Calculations on an O atom (bonded to 1 In and 3 Zn; 2.53 Å from the defect) at an O vacancy (charge +2; the missing O was bonded to 2 In, 1 Ga and 1 Zn; nearest metals In at 2.3 Å, Zn at 2.4 Å, In at 2.5 Å, Ga at 2.8 Å and Zn at 3.3 Å) in amorphous InGaZnO4 (a-InGaZnO4) with LAK on r2SCAN geometries (remark: such values missed their lab check; a learned potential made the glass) yield a ¹⁷O C_Q of 1.90 MHz.